formula & system & method & remark & energy of an S = 1 state with respect to the S = 0 state [eV] \\
\hline
free-standing (100) slab of tetragonal (P42/nmc) HfO$_{2}$ with 8 cation layers & indexing cell: 3.6 × 3.6 × 5.2 Å, adsorbate: O (as peroxide), coverage per face: 3 O per 37 Å² cell & r2SCAN+rVV10 & not checked against measurements; only metastable; rough & 3.4 \\
a free-standing (100) film of 6 cation layers cut from antipolar orthorhombic (Pbca) ZrO2 & indexed on a 10.1 × 5.3 × 5.1 Å cell, with 1 × (O added as a peroxide) on each face per 27 Å² cell & r2SCAN+rVV10 & not checked against measurements; rough & 3.9 \\